| compound | system | method | remark | result |
|---|---|---|---|---|
| In at the coincidence interface of Ru(0001) with β-Si3N4(0001) | one solute atom per 1.58 nm², matched at 25:3 surface cells, rotated by 30°, Si3N4 strained by 2.6% and 2.6% | RPBE | the same calculation in r2SCAN missed its lab check; an idealized interface, with no sites tried inside the Si3N4; the fracture surfaces are metastable | solute-induced change in the work of separation per solute atom in the Rice-Wang model, solute on the Ru side after fracture (negative = embrittling) -0.98 eV |
| Zn at the Σ9 (114)[1-10] symmetric tilt grain boundary in fcc Cu | one solute atom per 1.08 nm² | r²SCAN | only its sign was checked against measurements | solute-induced change in the work of separation per solute atom in the Rice-Wang model, lowest-energy site on either fracture surface (negative = embrittling) -0.22 eV; change in work of separation per unit area (solute at its most stable site on either fracture surface) -0.03 J/m² |
| Mo substituting for Rh at the coincidence interface of RhAl(110) with O-terminated α-quartz SiO2(0001) | one solute atom per 1.25 nm², matched at 10:6 surface cells, rotated by 0°, SiO2 strained by 0.9% and -1.1% | PBEsol | the same calculation in r2SCAN missed its lab check; an idealized interface, with no sites tried inside the SiO2; the partner has distorted; the conductor would break within itself first; the fracture surfaces are metastable; the bare oxygen-rich face may have a lower form | Rice-Wang change in work of separation per solute atom, solute on the RhAl fracture surface (negative if embrittling) 0.80 eV |
| Ag substituting for Al at the Σ5 (310)[001] symmetric tilt grain boundary in L12 Al3Sc | one solute atom per 1.06 nm² | RPBE | not checked against measurements | solute-induced change in the work of separation per solute atom in the Rice-Wang model, lowest-energy site on either fracture surface (negative = embrittling) 0.17 eV |
| V at the Cu/TaN coincidence phase boundary, (111) plane of Cu against the Ta-terminated (0001) plane of WC-type TaN | one solute per 0.66 nm² of interface, lattice-matched at 4:3 surface cells with a 30° twist, mismatch strain of -0.6% and -0.6% taken up by TaN | r²SCAN | this method missed its lab check; an idealized interface, with no sites tried inside the TaN; the host has moments that may be an artifact; the conductor would break within itself first | Rice-Wang change in work of separation per solute atom, solute on the TaN fracture surface (negative if embrittling) -0.12 eV; change in ideal work of separation per unit area on solute segregation, solute remaining on the TaN surface -0.03 J/m² |
| Si substituting for Sc at the coincidence interface of Al3Sc(111) with Si-terminated 3C-SiC(111) | one solute atom per 1.16 nm², matched at 4:13 surface cells, rotated by 13.9°, SiC strained by 4.1% and 4.1% | PBEsol | the same calculation in r2SCAN missed its lab check; an idealized interface, with no sites tried inside the SiC; the conductor would break within itself first; includes a transfer of charge that parted faces wouldn't have | Rice-Wang change in work of separation per solute atom, solute on the SiC fracture surface (negative if embrittling) -0.08 eV |
| tin at the [1-10] tilt Σ3 (112) symmetric coincidence-site-lattice grain boundary in BCC W | areal solute density 1/0.74 nm⁻² | RPBE | only its sign in r2SCAN was checked against measurements | solute-induced change in the work of separation per solute atom in the Rice-Wang model, lowest-energy site on either fracture surface (negative = embrittling) -3.00 eV |
| As on the Si site at the tetragonal MoSi2(110)/O-terminated α-quartz SiO2(0001) coincidence interface | one solute per 1.59 nm² of interface, lattice-matched at 9:7 surface cells with a 19° twist, mismatch strain of 4.4% and 4% taken up by SiO2 | r²SCAN | this method missed its lab check; an idealized interface, with no sites tried inside the SiO2; the partner has distorted; the conductor would break within itself first; the fracture surfaces are metastable; the bare oxygen-rich face may have a lower form | Rice-Wang change in work of separation per solute atom, solute on the MoSi2 fracture surface (negative if embrittling) -1.53 eV; change in ideal work of separation per unit area on solute segregation, solute remaining on the MoSi2 surface -0.15 J/m² |
| Cl at the coincidence interface of Mo(110) with two sheets of graphene | solute coverage of one atom per 1.12 nm², surface unit cells matched 16:22, relative rotation 6.2°, -0.1% and -2.6% strain on graphene | r2SCAN+rVV10 | the same calculation in r2SCAN missed its lab check; an idealized interface, with no sites tried inside the graphene; a lower, rearranged form isn't counted | solute-induced change in the work of separation per solute atom in the Rice-Wang model, solute on the Mo side after fracture (negative = embrittling) -2.76 eV; solute-induced change in work of separation, with the solute on the Mo side after fracture -0.40 J/m² |
| Ge in the Σ7 (0001) twist grain boundary of HCP Ru | areal solute density 1/1.33 nm⁻² | RPBE | only its sign in r2SCAN was checked against measurements | solute-induced change in the work of separation per solute atom in the Rice-Wang model, lowest-energy site on either fracture surface (negative = embrittling) -0.92 eV |
| interstitial C at the coincidence interface of C54 TiSi2(001) with two sheets of graphene | one solute atom per 0.59 nm², matched at 1:4 surface cells, rotated by 0.1°, graphene strained by -2.8% and -3.4%, with a the shortest axis and c the longest | r2SCAN+rVV10 | the same calculation in r2SCAN missed its lab check; an idealized interface, with no sites tried inside the graphene; may depend strongly on the coverage; may not be fully relaxed; the fracture surfaces are metastable | Rice-Wang change in work of separation per solute atom, solute on the TiSi2 fracture surface (negative if embrittling) -0.81 eV; change in ideal work of separation per unit area on solute segregation, solute remaining on the TiSi2 surface -0.22 J/m² |
| Ti substituting for Ni at the coincidence interface of Si-terminated NiSi2(111) with O-terminated α-quartz SiO2(0001) | one solute per 0.88 nm² of interface, lattice-matched at 7:4 surface cells with a 19.1° twist, mismatch strain of 2.4% and 2.4% taken up by SiO2 | PBEsol | the same calculation in r2SCAN missed its lab check; an idealized interface, with no sites tried inside the SiO2; the partner has distorted; the two sides sheared, so it depends on the coverage; the conductor would break within itself first; the bare oxygen-rich face may have a lower form | Rice-Wang change in work of separation per solute atom, solute on the NiSi2 fracture surface (negative if embrittling) -1.02 eV |
| P-for-Mo substitution at the commensurate interface of tetragonal MoSi2(110) with two-layer graphene | solute coverage of one atom per 0.71 nm², surface unit cells matched 4:13, relative rotation 13.9°, 2.1% and 1.8% strain on graphene | RPBE+D4 | the same calculation in r2SCAN missed its lab check; an idealized interface, with no sites tried inside the graphene | Rice-Wang change in work of separation per solute atom, solute on the MoSi2 fracture surface (negative if embrittling) -0.27 eV |
| Ar at the Mo(110)/bcc Ta(110) coincidence interface | A = 0.63 nm² per solute, coincidence lattice of 9:8 surface meshes, azimuthal rotation 19.5°, Ta strained by 1.1% and 1.1% | RPBE | the same calculation in r2SCAN missed its lab check; an idealized interface, with no sites tried inside the Ta; an atom of the conductor has entered the other material | solute-induced change in the work of separation per solute atom in the Rice-Wang model, solute on the Ta side after fracture (negative = embrittling) -8.31 eV |
| Ge at the coincidence interface of Mo(110) with N-terminated TiN(111) | one solute atom per 0.98 nm², matched at 14:13 surface cells, rotated by 0.8°, TiN strained by 0.2% and -2.7% | PBEsol | the same calculation in r2SCAN missed its lab check; an idealized interface, with no sites tried inside the TiN; the fracture surfaces are metastable | solute-induced change in the work of separation per solute atom in the Rice-Wang model, solute on the Mo side after fracture (negative = embrittling) -1.68 eV |
| Sn at the Ir(111)/3C-SiC(111) coincidence interface with Si-terminated SiC | one solute per 0.77 nm² of interface, lattice-matched at 4:3 surface cells with a 30° twist, mismatch strain of 1.9% and 1.9% taken up by SiC | PBEsol | the same calculation in r2SCAN missed its lab check; an idealized interface, with no sites tried inside the SiC; the conductor would break within itself first; includes a transfer of charge that parted faces wouldn't have | Rice-Wang change in work of separation per solute atom, solute on the SiC fracture surface (negative if embrittling) -1.58 eV |
| Sn impurity at the coincidence interface of (110)-oriented Mo and (0001)-oriented Ti | A = 1.05 nm² per solute, coincidence lattice of 15:14 surface meshes, azimuthal rotation 0.4°, Ti strained by 1.4% and -0.6% | r²SCAN | this method missed its lab check; an idealized interface, with no sites tried inside the Ti; the partner has distorted; a lower, rearranged form isn't counted; the host has moments that may be an artifact | solute-induced change in the work of separation per solute atom in the Rice-Wang model, solute on the Mo side after fracture (negative = embrittling) -1.75 eV; solute-induced change in work of separation, with the solute on the Mo side after fracture -0.27 J/m² |
| Li at the coincidence interface of Cu(111) with Ru(0001) | one solute atom per 0.72 nm², matched at 13:12 surface cells, rotated by 16.1°, Ru strained by -2.7% and -2.7% | PBEsol | the same calculation in r2SCAN missed its lab check; an idealized interface, with no sites tried inside the Ru; the conductor would break within itself first | solute-induced change in the work of separation per solute atom in the Rice-Wang model, solute on the Cu side after fracture (negative = embrittling) -0.64 eV |
| copper on Al sites in the NiAl(110) / Ta-terminated WC-type TaN(0001) coincidence interface | one solute per 1.51 nm² of interface, lattice-matched at 13:20 surface cells with a 16.1° twist, mismatch strain of 1.5% and -0.6% taken up by TaN | r²SCAN | this method missed its lab check; an idealized interface, with no sites tried inside the TaN; the host has moments that may be an artifact; the conductor would break within itself first | Rice-Wang change in work of separation per solute atom, solute on the NiAl fracture surface (negative if embrittling) 0.66 eV; change in ideal work of separation per unit area on solute segregation, solute remaining on the NiAl surface 0.07 J/m² |
| Cu substituting for Ti at the Σ3 (112)[1-10] symmetric tilt grain boundary in rock-salt TiN | areal solute density 1/0.88 nm⁻² | PBEsol | not checked against measurements | solute-induced change in the work of separation per solute atom in the Rice-Wang model, lowest-energy site on either fracture surface (negative = embrittling) -0.68 eV |
| Ti at the coincidence interface of Cu(111) with two sheets of 2H-MoS2 | one solute per 1.04 nm² of interface, lattice-matched at 19:12 surface cells with a 6.6° twist, mismatch strain of -0.2% and -0.2% taken up by MoS2 | r2SCAN+rVV10 | the same calculation in r2SCAN missed its lab check; an idealized interface, with no sites tried inside the MoS2; includes a transfer of charge that parted faces wouldn't have | Rice-Wang change in work of separation per solute atom, solute on the MoS2 fracture surface (negative if embrittling) 3.01 eV; change in ideal work of separation per unit area on solute segregation, solute remaining on the MoS2 surface 0.46 J/m² |
| Ca at the Σ7 (321)/[-111] symmetric tilt GB in bcc Mo | areal solute density 1/0.93 nm⁻² | PBEsol | only its sign in r2SCAN was checked against measurements | solute-induced change in the work of separation per solute atom in the Rice-Wang model, lowest-energy site on either fracture surface (negative = embrittling) -2.71 eV |
| Mg substituting for Al at the Σ3 (111)[1-10] symmetric tilt grain boundary in IrAl with the CsCl structure | areal solute density 1/0.62 nm⁻² | r²SCAN | not checked against measurements; the fracture surfaces are metastable | solute-induced change in the work of separation per solute atom in the Rice-Wang model, lowest-energy site on either fracture surface (negative = embrittling) 0.22 eV; change in work of separation per unit area (solute at its most stable site on either fracture surface) 0.06 J/m²; free surface segregation energy E_seg (bulk IrAl substitutional reference, solute in its lowest-energy site on either fracture surface, exothermic negative) 0.13 eV |
| Ti at the coincidence interface of Ir(111) with two sheets of graphene | solute coverage of one atom per 0.83 nm², surface unit cells matched 13:16, relative rotation 13.9°, -0.5% and -0.5% strain on graphene | r2SCAN+rVV10 | the same calculation in r2SCAN missed its lab check; an idealized interface, with no sites tried inside the graphene | solute-induced change in the work of separation per solute atom in the Rice-Wang model, solute on the Ir side after fracture (negative = embrittling) 0.00 eV; solute-induced change in work of separation, with the solute on the Ir side after fracture 0.00 J/m² |